Calculated properties

## Mn4Fe2Pt2PdNi (I4mm, tetragonal)
GGA-PBEsol results
D(E) averaged from about 0.4 eV below to about 0.4 eV above E_F: 0.944 states/eV per atom
DOS spin polarization near E_F: -1.99 %
max. atomic spin moment m_s: 3.784 μB

## Mo3VS6Se2 (Imm2, orthorhombic), substitutional Te impurity at the Se site (Te_Se), 1 out of 4
rVV10 results
remark: doubtful
D(E) averaged from about 0.4 eV below to about 0.4 eV above E_F: 0.390 states/eV per atom